Calculated properties

HSE06 on HSE06+D3(BJ) geometries run on 1L WSe2 covered by amorphous HfO2, O atom (bonded to 4 Hf at 2.05 to 2.76 Å; 4.0 Å from the defect's centre; 3.9 Å into the amorphous HfO2 from the other interface) at interstitial H (charge -1; 6.6 Å into the amorphous HfO2 from the interface) in a stack (remark: one small model of the interface; includes a wider rearrangement of the stack) finished: ground-state intrinsic atomic orbital charge q_IAO of O = -0.77 e
HSE06 run on SiO2 layer on the (110) surface of silicon, O atom (bonded to 2 Si at 1.61 to 1.62 Å with an angle of 138°; 2.2 Å from the defect's centre; 1.8 Å into the amorphous SiO2 from the interface) at a Si dangling bond (backed by two O and one Si) with added Cl (charge 0; 1.8 Å into the amorphous SiO2 from the interface) in a stack (remark: one small model of the interface) finished: ground-state intrinsic atomic orbital charge q_IAO of O = -0.91 e
HSE06 run on HfO2/SiO2 on strained Si0.5Ge0.5(001) with the in-plane lattice constant of Si, O atom (bonded to 2 Si at 1.65 to 1.66 Å with an angle of 142°; 2.1 Å from the defect's centre; 0.1 Å into the Si0.5Ge0.5 from the Si0.5Ge0.5/SiO2 interface at the channel's upper face) at a Si dangling bond (backed by one Ge, one O and one Si) with added F (charge 0; 0.2 Å into the Si0.5Ge0.5 from the Si0.5Ge0.5/SiO2 interface at the channel's upper face) in a stack (remark: one small model of the interface; the alloy is an ordered stand-in) finished: ground-state intrinsic atomic orbital charge q_IAO of O = -0.89 e
HSE06 run on amorphous HfO2 on amorphous InGaZnO4, added O atom (bonded to 1 O at 1.30 Å and 3 Hf at 2.38 to 2.71 Å; 4.2 Å into the amorphous HfO2 from the interface) at interstitial O (charge +1; spin moment 1 μB; 4.2 Å into the amorphous HfO2 from the interface) in a stack (remark: one small model of the interface; includes a wider rearrangement of the stack; atoms move off their sites) finished: ground-state intrinsic atomic orbital charge q_IAO of O = -0.25 e
HSE06 run on orthorhombic Hf0.5Zr0.5O2(100) on amorphous SiO2, O atom (bonded to 1 H at 0.96 Å, 1 Si at 1.80 Å and 1 Zr at 2.25 Å; bonded to the added H; 0.8 Å into the amorphous SiO2 from the interface) at interstitial H (charge +1; 1.0 Å into the amorphous SiO2 from the interface) in a stack (remark: one small model of the interface; the alloy is an ordered stand-in) finished: ground-state intrinsic atomic orbital charge q_IAO of O = -0.79 e
HSE06 run on Al2O3/Al0.25Ga0.75N(0001), O atom (bonded to 2 Al at 1.84 to 1.87 Å and 1 Ga at 1.85 Å; 3.0 Å from the defect's centre; 0.8 Å into the amorphous Al2O3 from the interface at the Ga face (0001) of Al0.25Ga0.75N) at a Ga dangling bond (backed by three N) with added OH (charge 0; 0.3 Å into the amorphous Al2O3 from the interface at the Ga face (0001) of Al0.25Ga0.75N) in a stack (remark: one small model of the interface; the glass has partly ordered) finished: ground-state intrinsic atomic orbital charge q_IAO of O = -0.83 e
HSE06 run on HfO2 layer on the (001) surface of silicon, O atom (bonded to 1 H at 0.96 Å and 2 Hf at 2.13 to 2.18 Å; bonded to the added H; 2.3 Å into the amorphous HfO2 from the interface) at an O vacancy with added H (charge +1; 1.7 Å into the amorphous HfO2 from the interface) in a stack (remark: one small model of the interface; atoms move off their sites; the passivant doesn't stay bonded at the defect) finished: ground-state intrinsic atomic orbital charge q_IAO of O = -0.75 e
HSE06 run on film of Hf0.5Zr0.5O2 on SiO2-covered Si(001), O atom (bonded to 2 Si at 1.60 to 1.62 Å with an angle of 131°; 5.0 Å from the defect's centre; 2.5 Å into the amorphous SiO2 from the SiO2/Hf0.5Zr0.5O2 interface nearest the channel's lower face) at an O vacancy (charge +2; 0.9 Å into the amorphous Hf0.5Zr0.5O2 from the SiO2/Hf0.5Zr0.5O2 interface nearest the channel's lower face) in a stack (remark: one small model of the interface; includes a wider rearrangement of the stack; atoms move off their sites) finished: ground-state intrinsic atomic orbital charge q_IAO of O = -0.94 e
HSE06 run on Al2O3 on a 4H-SiC(0001) substrate, O atom (bonded to 4 Al at 1.88 to 2.02 Å; 4.5 Å from the defect's centre; 2.8 Å into the amorphous Al2O3 from the interface at the Si face (0001) of 4H-SiC) at interstitial H (charge +1; 1.2 Å into the amorphous Al2O3 from the interface at the Si face (0001) of 4H-SiC) in a stack (remark: one small model of the interface) finished: ground-state intrinsic atomic orbital charge q_IAO of O = -0.85 e
HSE06 run on relaxed-Si0.25Ge0.75(001)/SiO2 heterostructure, O atom (bonded to 2 Si at 1.61 Å with an angle of 135°; 3.5 Å from the defect's centre; 2.2 Å into the amorphous SiO2 from the interface) at a Ge dangling bond (backed by two Ge and one Si) with added F (charge 0; 0.2 Å into the amorphous SiO2 from the interface) in a stack (remark: one small model of the interface; the alloy is an ordered stand-in) finished: ground-state intrinsic atomic orbital charge q_IAO of O = -0.91 e
HSE06 run on a-SiO2 on a-InGaZnO4 (model 2), O atom (bonded to 1 Si at 1.61 Å, 1 Zn at 1.97 Å and 1 In at 2.37 Å; 5.7 Å from the defect's centre; 0.1 Å into the amorphous SiO2 from the interface) at an O vacancy with added H (charge +1; 1.0 Å into the amorphous InGaZnO4 from the interface) in a stack (remark: one small model of the interface; includes a wider rearrangement of the stack) finished: ground-state intrinsic atomic orbital charge q_IAO of O = -1.03 e
HSE06 run on Al2O3/GaN(0001), O atom (bonded to 1 H at 0.98 Å and 2 Al at 1.85 to 1.89 Å; bonded to the added H; 5.1 Å into the amorphous Al2O3 from the interface at the N face (000-1) of GaN) at interstitial H (charge +1; 5.3 Å into the amorphous Al2O3 from the interface at the N face (000-1) of GaN) in a stack (remark: one small model of the interface; the glass has partly ordered; includes a wider rearrangement of the stack) finished: ground-state intrinsic atomic orbital charge q_IAO of O = -0.77 e
HSE06 run on amorphous HfO2 film on amorphous In2O3, O atom (bonded to 3 In at 2.08 to 2.19 Å; 3.0 Å from the defect's centre; 3.1 Å into the amorphous In2O3 from the interface) at an In vacancy with added 3 H (charge +2; 3.5 Å into the amorphous In2O3 from the interface) in a stack (remark: one small model of the interface; includes a wider rearrangement of the stack) finished: ground-state intrinsic atomic orbital charge q_IAO of O = -0.83 e
HSE06 run on film of HfO2 on SiO2-covered Si(110), O atom (bonded to 4 Hf at 2.10 to 2.38 Å; 2.7 Å from the defect's centre; 4.2 Å into the amorphous HfO2 from the SiO2/HfO2 interface nearest the channel's lower face) at an O vacancy (charge 0; 4.8 Å into the amorphous HfO2 from the SiO2/HfO2 interface nearest the channel's upper face) in a stack (remark: one small model of the interface) finished: ground-state intrinsic atomic orbital charge q_IAO of O = -0.81 e
HSE06 run on Al2O3 layer on the (001) surface of silicon, O atom (bonded to 3 Al at 1.77 to 1.97 Å; 2.3 Å from the defect's centre; 5.2 Å into the amorphous Al2O3 from the interface) at an O vacancy (charge +2; 6.7 Å into the amorphous Al2O3 from the interface) in a stack (remark: one small model of the interface; includes a wider rearrangement of the stack; atoms move off their sites) finished: ground-state intrinsic atomic orbital charge q_IAO of O = -0.90 e
HSE06 run on orthorhombic Hf0.5Zr0.5O2(100) film on an amorphous Al2O3 substrate, O atom (bonded to 2 Al at 1.85 to 1.94 Å, 1 Hf at 2.32 Å and 1 Zr at 2.34 Å; 2.4 Å from the defect's centre; 0.3 Å into the amorphous Al2O3 from the interface) at an O vacancy (charge -1; spin moment 1 μB; at the interface) in a stack (remark: one small model of the interface; the alloy is an ordered stand-in) finished: ground-state intrinsic atomic orbital charge q_IAO of O = -0.85 e